Calculated properties

## V10Ge6B (space group P-31m)
r2SCAN meta-GGA results
worst-axis ρ<sub>0λ</sub>: 21.5 ×10⁻¹⁶ Ω m²
transport spin polarization: 4 %

## Ge<sub>13</sub>Sb<sub>13</sub>Te<sub>32</sub> (space group P1)
r2SCAN+rVV10 results
partial DOS of Ge 4s states at E<sub>F</sub> per eV and Ge atom: 0.014
partial DOS of Ge 4p states at E<sub>F</sub> per eV and Ge atom: 0.094
partial DOS of Sb 5s states at E<sub>F</sub> per eV and Sb atom: 0.010
partial DOS of Sb 5p states at E<sub>F</sub> per eV and Sb atom: 0.34
partial DOS of Te 5s states at E<sub>F</sub> per eV and Te atom: 0.019
partial DOS of Te 5p states at E<sub>F</sub> per eV and Te atom: 0.068